When alpha-BiBO (No. 5) (gap: HSE06, wavelength: 589, thickness: 500) is calculated with PBE with spin-orbit coupling, by independent particles and with the shift to HSE06's gap, at long wavelengths, the zero-frequency IPA refractive index n(0) including spin–orbit interaction is 1.86 and the zero-frequency IPA birefringence including spin–orbit interaction is 0.151.